Calculated properties

HSE run on Mg2 O8 P2 Sr1 (P-3), (10-11) facet, 11.8 Å thick layer finished: electron affinity χ = 1.57 eV
HSE run on Ge1 Pt1 Te1 (Pca2_1), (010) facet, 18.9 Å thick layer finished: electron affinity χ = 4.96 eV
N12-SX run on CsAlSe2 (cesium aluminum selenide) (Ama2), (110) facet, 11.0 Å thick layer (remark: doubtful: the cells may differ in a second way, such as a distortion that only some of them made, so their differences needn't come from the stated change) finished: electron affinity χ = 2.25 eV
r²SCAN run on Mo2 S2 Se1 Te1 (Pm), nanosheet, thickness of 3 layers (remark: doubtful) finished: electron affinity χ = 3.79 eV
HSE run on Ca4BiTe2Br (I4/mmm), (100) surface, 6.3 Å film finished: electron affinity χ = 2.43 eV
MS2 run on ScWN3 (scandium tungsten nitride) (P2_1/m), (001) facet, 7.5 Å thick layer finished: electron affinity χ = 3.17 eV
GGA-PBEsol run on ScOBr, Ti substituting for Sc in a sheet, 1 in 8 finished: electron affinity χ = 4.46 eV
r2SCAN+D3(BJ) run on 4H-AgI (P6_3mc), nanosheet, thickness of 3 layers finished: electron affinity χ = 3.83 eV
HISS run on Ba2PbF6 (Immm), (001) surface, 12.8 Å film finished: electron affinity χ = 0.42 eV
HSE run on Cd2 Ge1 Se4 (I-42m), (101) facet, 21.0 Å thick layer finished: electron affinity χ = 4.17 eV
GGA-PBEsol run on CoIn2 (I4/mcm), (101) surface, 4.2 Å film finished: electron affinity χ = 4.05 eV
r²SCAN run on GeP, Si substituting for P in a sheet, 1 in 18 (remark: doubtful) finished: electron affinity χ = 5.10 eV
r2SCAN+D3(BJ) run on ordered Sn0.6Ge0.4Se2 (C2/m), nanosheet, thickness of 2 layers finished: electron affinity χ = 5.60 eV
GAM run on ordered In0.5Ga0.5F3 (R-3), (11-20) facet, 5.2 Å thick layer finished: electron affinity χ = 5.71 eV
SCAN run on baddeleyite-type TiO2, (010) facet, 7.3 Å thick layer finished: electron affinity χ = 3.73 eV [measured: TiO2 (rutile, P42/mnm): electron affinity = 4 eV]
mTASK run on RaGa2Br6 (radium gallium bromide) (R3), nanosheet, thickness of 4 layers (remark: doubtful) finished: electron affinity χ = 2.73 eV
HSE run on FrRbMnF6 (francium rubidium manganese fluoride) (F-43m), (110) facet, 6.3 Å thick layer finished: electron affinity χ = 3.34 eV
HISS run on PdNiF6 (palladium nickel fluoride) (R-3), (11-20) facet, 9.8 Å thick layer finished: electron affinity χ = 7.12 eV
r2SCAN+D3(BJ)-ATM run on Br2 Ca1 Cl1 K1 (Cmcm), (100) facet, 8.4 Å thick layer finished: electron affinity χ = 1.95 eV
GGA-PBEsol run on AgGaOS (P21/c), (001) surface, 11.6 Å film finished: electron affinity χ = 4.58 eV
BEEF-vdW run on Al2 As1 In3 P4 (Imm2), (010) facet, 8.1 Å thick layer finished: electron affinity χ = 4.26 eV
sX-LDA run on NaLiBe2As2 (P-3m1), (11-20) surface, 7.6 Å film finished: electron affinity χ = 3.19 eV
r²SCAN run on Cd3 Se1 Te4 Zn2 (I-4m2), (100) facet, 8.8 Å thick layer finished: electron affinity χ = 3.76 eV
r²SCAN run on Rb2AgCoCl6 (rubidium silver cobalt chloride) (P-3m1), (10-10) facet, 17.8 Å thick layer finished: electron affinity χ = 4.05 eV
r2SCAN+D3(BJ)-ATM run on F8 Mg1 O2 V2, nanosheet finished: electron affinity χ = 6.40 eV
r²SCAN run on corundum-type In2O3 (R-3c), (0001) surface, 4.9 Å film finished: electron affinity χ = 4.05 eV [measured: In2O3 (Ia-3): electron affinity = 4.5 eV]
r²SCAN run on Al5 As1 N1 P3 (Imm2), (100) facet, 5.6 Å thick layer finished: electron affinity χ = 4.96 eV
GGA-PBEsol run on NaHgSe (sodium mercury selenide) (C2/m), (010) facet, 10.7 Å thick layer finished: electron affinity χ = 3.36 eV
GGA-PBEsol run on BiF3 (P-3c1), (0001) surface, 7.2 Å film finished: electron affinity χ = 3.72 eV
optB86b-vdW run on O2 Si1 (P2_1/c), (001) facet, 4.1 Å thick layer finished: electron affinity χ = 2.88 eV [measured: O2 Si1 (phase not stated): electron affinity = 0.9 eV]
vdW-DF2 run on CaPtAs (calcium platinum arsenide) (Pmc2_1), (110) facet, 3.9 Å thick layer finished: electron affinity χ = 2.18 eV
HISS run on β-NaFeO2-type LiInS2, (100) facet, 13.8 Å thick layer finished: electron affinity χ = 3.74 eV